At the HISS + transition-state theory with r2SCAN prefactors level, an O vacancy in amorphous Ga-Zn oxide (Ga:Zn = 1:2) (156-atom sample no. 7) (remark: a learned potential made the glass; not checked against measurements; corrected for the glass's own relaxation) shows an activation energy for defect diffusion (charge +2, 100–400 °C) of 1.57 eV and a log10 D_0 (cm²/s), q = +2, 100–400 °C of -0.7.
According to DD-PBE0 + transition-state theory with r2SCAN prefactors, interstitial H in amorphous In-Ga oxide (In:Ga = 1:5) (180-atom sample no. 7) (remark: a learned potential made the glass; the activation energy is too high, to judge by measurements) has an activation energy for defect diffusion (charge +1, 100–400 °C) of 1.37 eV and a log10 D_0 (cm²/s), q = +1, 100–400 °C of -0.9.
According to HSE06 + transition-state theory with r2SCAN prefactors, interstitial hydrogen in amorphous indium zinc oxide (In:Zn = 1:2) (model 3 (156 atoms/cell)) (remark: a learned potential made the glass; the activation energy is too high, to judge by measurements) has an activation energy for defect diffusion (charge +1, 100–400 °C) of 1.47 eV and a log10 D_0 (cm²/s), q = +1, 100–400 °C of -0.3.
At the HISS + transition-state theory with r2SCAN prefactors level, O-site vacancy in amorphous quaternary In–Ga–Zn–O, In:Ga:Zn = 2:3:1 (model 1 (174 atoms/cell)) (remark: a learned potential made the glass; not checked against measurements) shows an activation energy for defect diffusion (charge +2, 100–400 °C) of 1.63 eV and a log10 D_0 (cm²/s), q = +2, 100–400 °C of -0.8.
According to DD-PBE0 + transition-state theory with r2SCAN prefactors, an O vacancy in amorphous In-Ga-Zn oxide (In:Ga:Zn = 1:2:1) (171-atom sample no. 3) (remark: a learned potential made the glass; not checked against measurements; the highest saddle's energy is only estimated; corrected for the glass's own relaxation) has an activation energy for defect diffusion (charge +2, 100–400 °C) of 1.57 eV and a log10 D_0 (cm²/s), q = +2, 100–400 °C of -1.9.
At the HISS + transition-state theory with r2SCAN prefactors level, O-site vacancy in amorphous quaternary In–Ga–Zn–O, In:Ga:Zn = 3:1:1 (model 8 (168 atoms/cell)) (remark: a learned potential made the glass; not checked against measurements) shows an activation energy for defect diffusion (charge +2, 100–400 °C) of 1.79 eV and a log10 D_0 (cm²/s), q = +2, 100–400 °C of -2.3.
According to HISS + transition-state theory with r2SCAN prefactors, H interstitial in low-density amorphous InGaZnO₄ (4.75 g/cm³) (model 8 (168 atoms/cell)) (remark: a learned potential made the glass; the activation energy is too high, to judge by measurements) has an activation energy for defect diffusion (charge +1, 100–400 °C) of 1.88 eV and a log10 D_0 (cm²/s), q = +1, 100–400 °C of -1.9.
At the HISS + transition-state theory with r2SCAN prefactors level, an O vacancy in amorphous In-Zn oxide (In:Zn = 1:3) (153-atom sample no. 2) (remark: a learned potential made the glass; not checked against measurements; the highest saddle's energy is only estimated) shows an activation energy for defect diffusion (charge +2, 100–400 °C) of 1.81 eV and a log10 D_0 (cm²/s), q = +2, 100–400 °C of -1.2.
According to HISS + transition-state theory with r2SCAN prefactors, O-site vacancy in amorphous quaternary In–Ga–Zn–O, In:Ga:Zn = 4:2:3 (model 3 (168 atoms/cell)) (remark: a learned potential made the glass; not checked against measurements; corrected for the glass's own relaxation) has an activation energy for defect diffusion (charge +2, 100–400 °C) of 1.78 eV and a log10 D_0 (cm²/s), q = +2, 100–400 °C of -0.8.
According to HSE06 + transition-state theory with r2SCAN prefactors, O-site vacancy in amorphous quaternary In–Ga–Zn–O, In:Ga:Zn = 1:1:2 (model 1 (162 atoms/cell)) (remark: a learned potential made the glass; not checked against measurements; corrected for the glass's own relaxation) has an activation energy for defect diffusion (charge +2, 100–400 °C) of 1.16 eV and a log10 D_0 (cm²/s), q = +2, 100–400 °C of -2.6.
At the r2SCAN + transition-state theory level, V_O in amorphous Ga-Zn-O (Ga:Zn = 2:1 at. ratio) (model 2 (168 atoms/cell)) (remark: a learned potential made the glass; not checked against measurements) shows an activation energy for defect diffusion (charge +2, 100–400 °C) of 1.63 eV and a log10 D_0 (cm²/s), q = +2, 100–400 °C of 0.7.
At the HSE06 (relaxed in HSE06) + transition-state theory with r2SCAN prefactors level, interstitial H in a non-crystalline In-Ga-Zn mixed oxide (In:Ga:Zn = 10:1:1 by moles of metal) (model 6 (177 atoms/cell)) (remark: a learned potential made the glass; the activation energy is too high, to judge by measurements) shows an activation energy for defect diffusion (charge +1, 100–400 °C) of 1.22 eV and a log10 D_0 (cm²/s), q = +1, 100–400 °C of -1.1.